Task: estimate the rev-vdW-DF2 result for C2F6Se (P21/m).
Answer: mean distance from the Se site to its 4 nearest neighbours 2.042 Å

Task: estimate the r²SCAN+D3(BJ) result for SeO2 (C2/c, #15).
Answer: mean distance from the Se site to its 4 nearest neighbours 1.864 Å

Q: What does hybrid DFT (HSE06) give for ordered Mg0.5Cd0.5Se (Cm, #8)?
A: The mean distance from the Se site to its 4 nearest neighbours is 2.619 Å.

Task: estimate the r²SCAN+rVV10 result for Pb5Se2I6 (C2/m).
Answer: mean distance from the Se site to its 4 nearest neighbours 2.863 Å